Simulation summary

| Crystal | Space group | System | Functional | Result |
|---|---|---|---|---|
| CoAl3 | Cmcm | neutral Al-on-Co antisite, 24-atom cell, Al-rich | PET-MAD-S 1.6 (machine-learned potential) | defect formation energy 0.78 eV |
| orthorhombic CsB₂TaO₆ | Pmn2₁, orthorhombic | niobium substitutional on tantalum (Nb_{Ta}), 1 out of 4 | r2SCAN meta-GGA | substitution energy 0.80 eV |
| monoclinic ordered Sn₀.₄Ge₀.₆ | C2/m, monoclinic | antimony substitutional on germanium (Sb_{Ge}) (site 2 of 3), 1 out of 18 | HISS | density of states within about 0.4 eV of the Fermi level 0.145 states/eV per atom |
| orthorhombic Sc₂ZrNiCu₂Ga₃ | Amm2, orthorhombic | - | vdW-DF3-opt1 | density of states within about 0.4 eV of the Fermi level 0.527 states/eV per atom |
| Au₃InGaSb | - | (100) film, about 8 Å thick, orientation given in the ordered crystal's axes, with aluminum in place of the outermost indium | GGA-PBEsol | density of states within about 0.2 eV of the Fermi level 0.368 states/eV per atom |
| Cs2SrMnBr6 | P-3m1 | (10-10) surface, 20.0 Å film | GGA-PBEsol | largest spin moment on one atom 4.475 μB |
| triclinic K₂H₄CdCr₂O₁₀ | P-1, triclinic | - | optB86b-vdW+U | calculated widest gap near the Fermi level 3.011 eV; calculated gap between filled and empty levels 3.011 eV |
| MgZnSeTe | R3m | - | GGA-PBEsol | shear modulus (Hill average) 18.20 GPa; Young's modulus (Hill average) 48.53 GPa; elastic constant C11 81.10 GPa; elastic constant C12 37.00 GPa; elastic constant C13 30.21 GPa; elastic constant C33 79.64 GPa |
| tetragonal CaY₃Si₈ | P-4m2, tetragonal | neutral yttrium vacancy (V_{Y}) (site 1 of 2), 24-atom supercell | HSE06 hybrid DFT | density of states within about 0.4 eV of the Fermi level 0.261 states/eV per atom |
| Pd5Ag4 | I4/mmm | - | GGA-PBEsol | density of states within about 0.2 eV of the Fermi level 0.540 states/eV per atom; shear modulus (Hill average) 53.18 GPa; Young's modulus (Hill average) 143.8 GPa; elastic constant C11 249.8 GPa; elastic constant C12 95.23 GPa; elastic constant C13 142.7 GPa |
| hexagonal Hf₂InN | P6₃/mmc, hexagonal | neutral indium self-interstitial (Inᵢ), 32-atom supercell | HSE06 hybrid DFT | density of states within about 0.4 eV of the Fermi level 0.281 states/eV per atom |
| orthorhombic YInO₃(100) | - | 8.7 Å thin film | vdW-DF-cx | calculated smallest direct gap 1.829 eV |